At the TASK level, the oxygen-vacancy–nitrogen complex near the interface of Al$_{2}$O$_{3}$-capped Al$_{0.25}$Ga$_{0.75}$N(0001) (0.8 Å inside the a-Al$_{2}$O$_{3}$ layer, measured from interface 1 with the Ga-face (0001) of Al$_{0.25}$Ga$_{0.75}$N) (remark: one site in one model; one charge is only metastable; the glass itself may hold the carrier; the same calculation in HSE06 missed its lab check) shows a transition level above valence band of Al0.25Ga0.75N (+3/+2) of -0.38 eV and a transition level above valence band of Al0.25Ga0.75N (+2/+1) of -0.03 eV.

At the r2SCAN meta-GGA level, Ga on Si's site near the interface of SiO2 on the polar faces of Al0.25Ga0.75N (1.2 Å into the amorphous SiO2 from interface 2, the N face, (000-1), of Al0.25Ga0.75N against SiO2, at a site bonded to 1 N + 3 O) (remark: one site in one model; a metastable level in HSE06; the same calculation in HSE06 missed its lab check) shows a transition level above valence band of Al0.25Ga0.75N (0/-1) of 0.24 eV.

At the TASK level, interstitial H near the interface of Si3N4 on the polar faces of Al0.25Ga0.75N (0.1 Å into the amorphous Si3N4 from interface 2, the N face, (000-1), of Al0.25Ga0.75N against Si3N4, bonded to 1 N at charge +1, bonded to 1 Si at charge -1) (remark: one site in one model; one charge is only metastable; the H stays a proton, with its electrons on the stack's own atoms; the same calculation in HSE06 missed its lab check) shows a transition level above valence band of Al0.25Ga0.75N (+1/0) of 5.20 eV.